First-principles data

[HSE06] Al2B3P4As in #160: volume = 15.4 Å³/atom
[PBEsol] RbLiSO4 (lithium rubidium sulfate) in #216 (remark: without LO-TO splitting): highest zone-center phonon frequency = 1117 cm-1
[LDA] CaMgIn2I6 in #6 (remark: doubtful): mean electron effective mass = 0.54 m_e
[HSE06] PbCoCu2O4 in P4/mmm (remark: doubtful: the cells may be in different spin or electronic states, so their differences needn't come from the stated change): calculated band gap = 0.00 eV
[PBEsol] ZnPdCuSn in #119: phonon-limited resistivity at 300 K = 11.5 μΩ cm
[r2SCAN] La3Cd2 in I4/mmm: lattice constant a = 3.946 Å, lattice constant c = 20.25 Å, density = 6.757 g/cm³, mean distance to the nearest neighbour = 3.361 Å
[PBEsol] Ga4CO4 in #36 (remark: doubtful): hole mass (harmonic mean over directions) = 0.791 m_e
[AK13] SrMgCdAs2O8 in #146: mean electronic relative permittivity = 3.045, long-wavelength refractive index (mean over directions) = 1.745, birefringence (extraordinary less ordinary index) = -0.024
[PBEsol+DMFT] TiTaWAl in #216: largest lasting moment of a d shell in the paramagnet = 0.085 μB, largest instantaneous moment of a d shell = 1.591 μB, mass enhancement of the quasiparticles = 1.042
[HSE06] ordered Ba0.25Sr0.5Ca0.25Te in #10: calculated smallest direct gap = 2.374 eV
[r²SCAN+D3(BJ)] GaGeP in #156, [0001], [11-20] shear strain component = +3%: energy relative to the unstrained cell = 3.004 meV/atom, shear stress = 1.538 GPa
[PET-OMAD-S (machine-learned potential)] LiAlGe in F-43m (remark: without LO-TO splitting): highest zone-center phonon frequency = 332 cm-1
[OFR2] ordered Ga0.25Al0.75P0.75Sb0.25 in #25: calculated band gap = 0.90 eV
[PBEsol+SOC] TiCoNiAl3 in #139 (remark: doubtful: it includes the strain energy of another functional's geometry): energy of mixing from TiNi2Al3 and TiCo2Al3 in the P4/mmm structure = 18.88 meV/atom
[optB88-vdW] Nb3Ru6In2Ga in #71 (remark: doubtful: it includes the strain energy of another functional's geometry): energy of mixing from NbRu2Ga and NbRu2In in the Fm-3m structure = 6.246 meV/atom
[LDA] ordered In0.6Al0.4As0.2Sb0.8 in #160: volume = 30.3 Å³/atom
[HSE06] TiCuZnIn in #216: bulk modulus = 110 GPa
[HSE06] TiTaCSi in #25: density of states within about 0.2 eV of the Fermi level = 0.353 states/eV per atom
[PBEsol] Rb2PdAsP in #11, +2.4% isotropic strain within the (001) plane (remark: doubtful): static dielectric constant = 13.3
[PBEsol] MgAl2SeS2Te in P1: volume = 25.0 Å³/atom
[r2SCAN] Zr3Cu2 in #139, under 4 GPa pressure: calculated band gap = 0.00 eV
[r2SCAN] CdSnSb2 in #122: lattice constant a = 6.565 Å, lattice constant c = 12.99 Å, density = 5.632 g/cm³, mean distance to the nearest neighbour = 2.830 Å
[MS2] PtN2O2 in #166, under 2 GPa pressure: calculated band gap = 2.05 eV
[HSE06] ZnIn2TiO6 in R3, -3% uniaxial strain along [0001]: calculated smallest direct gap = 4.226 eV
[PBEsol] Hf2ZrCo3Zn3In3 in Imm2: transverse speed of sound in a polycrystal = 2.022 km/s, elastic Debye temperature = 270.8 K
[DD-RSH-CAM] ScAlO2Cl2 in #25: calculated smallest direct gap = 7.472 eV
[PBEsol] CoRhAs2 in #31: longitudinal speed of sound in a polycrystal = 5.454 km/s, transverse speed of sound in a polycrystal = 2.801 km/s, elastic Debye temperature = 385.9 K
[PBEsol] InLaPt4 in #216: formation energy = -0.82 eV/atom
[HSE06] NaZrAsO5 in C2/c (remark: without LO-TO splitting): highest zone-center phonon frequency = 941 cm-1
[vdW-DF2] PdSnS4 in #12: formation energy = -0.35 eV/atom
[rVV10] Si2Se in Cmcm, at 2 GPa: volume = 22.3 Å³/atom
[HSE06+D3(BJ)] InHBrI in #160 (remark: doubtful: it relaxed to a cell whose proportions differ from the given one's by over 8%): calculated smallest direct gap = 1.952 eV, elastic constant C11 = -46.86 GPa, elastic constant C12 = 169.5 GPa, elastic constant C13 = 10.17 GPa, elastic constant C33 = 41.89 GPa, elastic constant C44 = 6.91 GPa